Formula  Space group  System  Method  Remark  Result
monoclinic C2H6N4Se2  #14  at 3 gigapascals  r²SCAN+D3(BJ)  -  lowest zone-centre optic mode frequency (negative when imaginary) 61.90 cm⁻¹
tetragonal BaNa2SiSe4  #121  -  PET-OMat-S (machine-learned potential)  -  enthalpy of formation -1.17 eV atom⁻¹
rhombohedral MnNa2TeO6  #146  spin-unpolarized  TM  doubtful: it includes the strain energy of another functional's geometry  E − EFM (FM-initialized reference) 1843 meV per Mn atom
orthorhombic Pt5Si3  #55  -  DFT-PBEsol  -  enthalpy of formation -0.57 eV atom⁻¹
tetragonal Y2SeO6  #121  (110) in-plane biaxial strain of -1%  TPSSh  -  computed band-gap energy 4.88 eV
orthorhombic CoFe3Y2Ge4  #21  -  MACE-MPA-0 (machine-learned potential)  -  enthalpy of formation -0.50 eV atom⁻¹
Mn2Ta5  I4/mmm  -  DFT-r2SCAN  -  magnetic moment per atom 0.76 μB/atom
monoclinic InGa5N6  #10  using the Sc5InN6 cell parameters  HSEsol  doubtful: a control may not isolate what it is meant to, or may not be quite as described  computed band-gap energy 0.94 eV
Au2ZnSiS4  Pc  -  DFT-r2SCAN  -  reciprocal of the direction-averaged inverse hole effective mass 0.841 m₀
cubic UKCsBr6  #216  -  HISS  doubtful  computed band-gap energy 0.00 eV
CuGeF6  R-3  -  BEEF-vdW  -  magnetic moment per atom 0.12 μB/atom
monoclinic Co3Ir3Mo2  #6  -  DFT-PBEsol  -  enthalpy of formation -0.23 eV atom⁻¹
orthorhombic GaSc  #62  -  DFT-PBEsol  -  computed band-gap energy 0.00 eV
FePd2Ni  P2/m  at 8 GPa  PET-OMat-S (machine-learned potential)  -  volume 12.7 Å^3/atom
tetragonal Cu8V  #139  -  DFT-r2SCAN  -  computed band-gap energy 0.00 eV
monoclinic Ti2ZrHfSi8  #6  (100) in-plane biaxial strain of -0.8%  SevenNet-l3i5 (machine-learned potential)  -  volume 15.4 Å^3/atom